Calculations on K2SrZn2H8 (space group R-3m) with r2SCAN meta-GGA yield an average partial charge on potassium by Bader partitioning of 0.81 e, an average partial charge on strontium by Bader partitioning of 1.58 e, an average partial charge on zinc by Bader partitioning of 0.62 e and an average partial charge on hydrogen by Bader partitioning of -0.55 e.
Calculations on the lanthanum iron iridium phosphide La2FeIr4P3 (space group P-4m2, tetragonal) with r2SCAN meta-GGA yield a ρ × λ (worst axis) of 98.8 ×10⁻¹⁶ Ω m².
With r2SCAN meta-GGA, we obtain for intermetallic Ag5Au4Zn4 (space group I4/m, tetragonal) a DOS at EF of 0.25 per eV per atom.
Calculations on the europium silver titanium oxide EuAgTiO4 (space group Pbcm, orthorhombic) with r2SCAN meta-GGA yield a spectral reflectance R(λ) at 450 nm of 19 %, a spectral reflectance R(λ) at 550 nm of 17 %, a spectral reflectance R(λ) at 633 nm of 17 % and a spectral reflectance R(λ) at 650 nm of 17 %.
Calculations on the radium silver selenide RaAg6Se4 (space group I4/mmm, tetragonal) with r2SCAN meta-GGA yield an absorptive part of the interband relative permittivity at 3 eV of 4.9 and an absorptive part of the interband relative permittivity at 5 eV of 7.7.
Calculations on the barium ruthenium oxide Ba5Ru2O10 (space group P6_3/mmc, hexagonal) with r2SCAN meta-GGA yield an average partial charge on barium by Bader partitioning of 1.57 e, an average partial charge on ruthenium by Bader partitioning of 2.03 e and an average partial charge on oxygen by Bader partitioning of -1.19 e.
Calculations on TiGeMoO6 (space group P-31c, trigonal) with r2SCAN+U yield a maximum local spin magnetic moment μ_spin within a sphere of 1.19 Bohr magnetons and a stabilization energy of the best altermagnetic state over the best competing magnetic state of -4.8 meV per magnetic atom.
With r2SCAN meta-GGA, we obtain for CaRh2Zn2 (space group P4/mbm) a ħω_p of 3.87 eV, a vF,rms of 5.20 ×10⁵ m/s, a resistivity–mean free path product (ρλ) of 17.7 ×10⁻¹⁶ Ω m², an ωp,min of 3.52 eV, a largest intraband plasma frequency of 4.48 eV and a ρ0λ along the best axis of 13.7 ×10⁻¹⁶ Ω m².